First-principles data

| Compound | System | Method | Remark | ΔΦ_B for electrons (P away from electrode − P toward electrode) [eV] |
|---|---|---|---|---|
| orthorhombic (Pca2_1) HfO₂(001) ferroelectric capacitor with N-terminated TiN(111) electrodes at zero bias | d = 8 cation planes, B1-phase TiN strained to be commensurate with the film, one domain, abrupt junctions, P referred to the cubic fluorite parent phase | LDA on r²SCAN+rVV10 geometries | the same calculation in r2SCAN+rVV10 missed its lab check; an electrode reconstructed; includes any change in the interface's bonding | -1.76 |
| orthorhombic (Pca2_1) Hf₀.₅Zr₀.₅O₂(001) ferroelectric capacitor with Ti-terminated TiN(111) electrodes at zero bias | 8 cation planes thick, ordered alloy, rock-salt TiN strained to fit the film, abrupt single-domain model, polarization counted from cubic fluorite, with 1/6 O added for each outermost cation at its top interface, at the bottom electrode | spin-polarized r²SCAN+rVV10 on geometries relaxed without spin | the same calculation in r2SCAN+rVV10 missed its lab check; sensitive to spin; includes any change in the interface's bonding | 0.51 |
| a shorted capacitor of polar (Pca21) ZrO2 (001) between Ru(0001) electrodes | 8 cation planes thick, hcp Ru strained to fit the film, abrupt single-domain model, polarization counted from cubic fluorite | PBEsol on r²SCAN+rVV10 geometries | the same calculation in r2SCAN+rVV10 missed its lab check; the electrode is strained by up to 5.5%; includes any change in the interface's bonding | -0.44 |
| a shorted capacitor of polar (Pca21) HfO2 (001) between W(110) electrodes | 8 cation planes thick, bcc W strained to fit the film, abrupt single-domain model, polarization counted from cubic fluorite, with 1/2 O added for each outermost cation at its top interface, at the top electrode | LDA on r²SCAN+rVV10 geometries | the same calculation in r2SCAN+rVV10 missed its lab check; includes any change in the interface's bonding | -0.14 |
| a shorted capacitor of wurtzite Al0.67Sc0.33N (0001) between Mo(110) electrodes | 8 cation planes thick, ordered alloy with zigzag chains of the rarer cation, bcc Mo strained to fit the film, abrupt single-domain model, with 1/3 H added for each outermost cation at its top interface, at the bottom electrode | PBEsol on r²SCAN+rVV10 geometries | the same calculation in r2SCAN+rVV10 missed its lab check; includes any change in the interface's bonding | -0.30 |